Calculated properties

[PBEsol on r2SCAN+rVV10 geometries] TiN/Al0.67Sc0.33N/TiN stack in short circuit ((0001)-oriented wurtzite film, Ti-terminated (111) electrodes), 8 cation layers, zigzag-chain ordered alloy, rock-salt TiN lattice-matched to the film, abrupt monodomain, interfacial electrode metal plane at the top interface substituted by Ru, polarization directed away from the top interface (remark: not checked against measurements; the electrode is strained by up to 5.6%; an electrode reconstructed): change in the top-interface n-type Schottky barrier height relative to the unmodified interface = 0.84 eV